tetragonal BaSe2S [P-421m, tetragonal], -2% [100] uniaxial strain
functional: r2SCAN
strain-induced change in total energy: 1.128 meV per atom
axial stress under uniaxial loading (tensile positive): -0.651 GPa

hexagonal ZrGa2 [P6/mmm, hexagonal], strained +1.5% in shear between [0001] and [11-20]
functional: PBEsol
calculated energy gap: 0.00 eV

tetragonal Li3PO4 [I-42m, tetragonal]
functional: RPA@r²SCAN
ΔEf: -2.59 eV/atom
expt.: Li3PO4 (phase not stated): formation enthalpy -2095.8 kJ/mol (298.15 K)

tetragonal TiTaCu [P4/nmm, tetragonal], external pressure of 9 GPa
functional: PBEsol
density of states N(E) averaged over approximately EF ± 0.2 eV: 0.860 states/eV per atom

rhombohedral Zr2CO [R-3m, rhombohedral]
functional: HSE06
bulk modulus K: 213 GPa

orthorhombic Cs2TaOBr3Cl2 [Fmm2, orthorhombic]
functional: HSE06
remark: doubtful: it includes the strain energy of another functional's geometry
ΔE_mix vs. I4mm Cs2TaOCl5 and I4mm Cs2TaOBr5: -1.667 meV per atom

tetragonal Nb2Co [I4/mcm, tetragonal]
functional: r²SCAN+rVV10
V/N: 15.3 Å3/atom

trigonal ordered Na0.5Li0.5BeP [P-3m1, trigonal]
functional: TASK
hole effective mass mh* harmonically averaged over directions: 0.429 m₀

NiAs-type MgSe, under biaxial strain of -0.75% in the (0001) plane
functional: r2SCAN
strain-induced change in total energy: 1.200 meV per atom
mean in-plane stress (negative in compression): -1.228 GPa

monoclinic Rb2HOBr [P21/m, monoclinic], +1% [001] uniaxial strain
functional: PET-MAD-S 1.6+D3(BJ) (machine-learned potential)
V/N: 25.6 Å3/atom

Lu5N4 [R-3m]
functional: LDA
density of states N(E) averaged over approximately EF ± 0.2 eV: 0.272 states/eV per atom

tetragonal Ti4MoCo3 [P4/mmm, tetragonal]
functional: EAM (force field)
bulk modulus K: 136 GPa

hexagonal AuAgIn2O4 [P-6m2, hexagonal], external pressure of 4 GPa
functional: vdW-DF3-opt2
calculated energy gap: 0.00 eV

monoclinic NiCu2 [C2/m, monoclinic], same cell size and shape as PtCu2
functional: r2SCAN
remark: doubtful: the average over energy may be far from the value at the Fermi level itself, and can even change the other way
density of states N(E) averaged over approximately EF ± 0.2 eV: 0.868 states/eV per atom

trigonal ordered Na0.5Li0.5BeAs [P-3m1, trigonal]
functional: LDA
calculated energy gap: 1.32 eV

monoclinic NiPtPd8Bi2 [C2/m, monoclinic], external pressure of 1.5 GPa
functional: r2SCAN
remark: without LO-TO splitting
top zone-centre optical mode: 199 1/cm